zinc-blende AlAs (F4̄3m, no. 216), (111) plane strained biaxially by -0.8% by PET-MAD-S 1.6 (machine-learned potential) → E(ε) − E(0) 1.375 meV per atom, avg. in-plane stress (+ = tension) -1.244 GPa
zinc-blende InP (F-43m), -1.5% uniaxial strain along [111] by PBEsol → E(ε) − E(0) 2.023 meV per atom, applied uniaxial stress (σ > 0 for tension) -1.597 GPa
CuAu-ordered GaAlAs₂, (110) plane strained biaxially by -1.2% by PBEsol → E(ε) − E(0) 2.341 meV per atom, avg. in-plane stress (+ = tension) -1.372 GPa
MgZnO₂ (R3̄m, no. 166), -0.8% strain applied along the [11̄00] axis by rigid-ion Morse (force field) → E(ε) − E(0) 0.511 meV per atom, applied uniaxial stress (σ > 0 for tension) -2.208 GPa
SnSi₃ (Fmm2, no. 42), (001) plane strained biaxially by -0.5% by r2SCAN → E(ε) − E(0) 0.534 meV per atom, avg. in-plane stress (+ = tension) -0.690 GPa
Zn2STe (P-4m2), +1.5% biaxial strain in the (001) plane by MACE-MPA-0 (machine-learned potential) → E(ε) − E(0) 2.202 meV per atom, avg. in-plane stress (+ = tension) 0.932 GPa
ZnSiN2 (R-3m), -1% biaxial strain in the (11-20) plane by PET-OMat-S (machine-learned potential) → E(ε) − E(0) 2.654 meV per atom, avg. in-plane stress (+ = tension) -5.112 GPa
beta-Sn, (001) plane strained biaxially by +4.5% by SevenNet-0 (machine-learned potential) → E(ε) − E(0) 20.97 meV per atom, avg. in-plane stress (+ = tension) 2.381 GPa
ScAlN₂ (P4/nmm, no. 129), +2.4% (001) biaxial strain, out-of-plane dimension fixed by PBEsol → E(ε) − E(0) 16.24 meV per atom, avg. in-plane stress (+ = tension) 10.51 GPa
cubic ZnSe, (001) plane strained biaxially by +1.5% by PET-MAD-S 1.6 (machine-learned potential) → E(ε) − E(0) 2.643 meV per atom, avg. in-plane stress (+ = tension) 1.191 GPa
SrMg₂Sb₂ (P3̄m1, no. 164), (0001) plane strained biaxially by +1% by r2SCAN → E(ε) − E(0) 1.722 meV per atom, avg. in-plane stress (+ = tension) 0.916 GPa
Ta₂Si (I4/mcm, no. 140), (110) plane strained biaxially by +3% by PET-OMAD-S (machine-learned potential) → E(ε) − E(0) 27.39 meV per atom, avg. in-plane stress (+ = tension) 8.813 GPa
alpha-Zr, (0001) plane strained biaxially by +2% by CHGNet 0.3.0 (machine-learned potential) → E(ε) − E(0) 4.651 meV per atom, avg. in-plane stress (+ = tension) 1.584 GPa
BaMg2Sb2 (P-3m1), -1.6% biaxial strain in the (0001) plane by PET-OMAD-S+D3(BJ) (machine-learned potential) → E(ε) − E(0) 3.850 meV per atom, avg. in-plane stress (+ = tension) -1.311 GPa
Ba2NH (R-3m), +0.5% biaxial strain in the (0001) plane by PET-OMat-S (machine-learned potential) → E(ε) − E(0) 0.302 meV per atom, avg. in-plane stress (+ = tension) 0.390 GPa
D022 NbAl3 (I4/mmm), -2% uniaxial strain along [110] by PET-MAD-S 1.6 (machine-learned potential) → E(ε) − E(0) 5.823 meV per atom, applied uniaxial stress (σ > 0 for tension) -6.168 GPa
Li₂CaGeO₄ (I4̄2m, no. 121), (001) plane strained biaxially by +4.5% by r2SCAN → E(ε) − E(0) 21.93 meV per atom, avg. in-plane stress (+ = tension) 7.531 GPa
ScInN₂ (R3m, no. 160), (0001) plane strained biaxially by -1.6% by LDA → E(ε) − E(0) 6.788 meV per atom, avg. in-plane stress (+ = tension) -4.757 GPa
rock-salt PbTe, (001) plane strained biaxially by +0.75% by PBE → E(ε) − E(0) 1.201 meV per atom, avg. in-plane stress (+ = tension) 0.790 GPa
GeSi3 (P-4m2), +3.6% biaxial strain in the (110) plane, other dimensions held by GFN1-xTB (tight binding) → E(ε) − E(0) 28.76 meV per atom, avg. in-plane stress (+ = tension) 5.006 GPa
1T-PdTe₂, uniaxial [112̄0] strain of -4.5%, laterally clamped by PET-MAD-S 1.6 (machine-learned potential) → E(ε) − E(0) 17.21 meV per atom, applied uniaxial stress (σ > 0 for tension) -4.787 GPa
wurtzite SiC, -2.25% (101̄0) biaxial strain, out-of-plane dimension fixed by EDIP (force field) → E(ε) − E(0) 18.48 meV per atom, avg. in-plane stress (+ = tension) -13.08 GPa
delafossite CuAlO₂ (R3̄m, no. 166), (0001) plane strained biaxially by +1% by PBE → E(ε) − E(0) 1.847 meV per atom, avg. in-plane stress (+ = tension) 3.155 GPa
GaAl₂P₂Sb (P3m1, no. 156), uniaxial [0001] strain of +3%, laterally clamped by PBEsol → E(ε) − E(0) 8.768 meV per atom, applied uniaxial stress (σ > 0 for tension) 4.073 GPa